Calculated properties

## hexagonal SrGa₂As₂ [No. 194]
r2SCAN results
ρ: 5.13 g/cm3
formation energy with respect to competing phases: 13 meV/atom
energy of cohesion: 3.42 eV atom⁻¹
lab value: SrGa2As2 (monoclinic, P2/m): density 5.175 g/cm³ (200 K, X-ray density)

## hexagonal InTaS₂ [No. 194]
r2SCAN results
atomic volume: 21 Å³/atom

## orthorhombic La₃Pd₄Si₄ [No. 71]
r2SCAN results
spin polarization of the current (negative for minority spin): 0.0 %
smallest principal plasma frequency: 2.55 eV
largest principal plasma frequency: 3.91 eV
resistivity–MFP product: 17.3 10⁻¹⁶ Ω m²
resistivity–mean free path product along the most favorable axis: 13.2 10⁻¹⁶ Ω m²
ρλ figure of merit along the least favorable axis: 29.8 10⁻¹⁶ Ω m²

## orthorhombic BaInGe₅ [No. 36]
r2SCAN+rVV10, from the Fermi surface results
average Drude plasma frequency: 3.20 eV